Computed values

Cu (copper) (Fm-3m); RPBE on rescaled r2SCAN geometries; bulk density of states at the Fermi energy 0.309 states/(eV atom)
IrSi (iridium monosilicide) (Pnma); PBEsol + non-self-consistent spin-orbit coupling on rescaled r2SCAN geometries; bulk density of states at the Fermi energy 0.356 states/(eV atom)
Co (cobalt metal) (P63/mmc); RPBE on rescaled PBEsol geometries; bulk density of states at the Fermi energy 0.903 states/(eV atom)
Ru2Si (Pnma); RPBE on rescaled r2SCAN geometries; bulk density of states at the Fermi energy 0.802 states/(eV atom)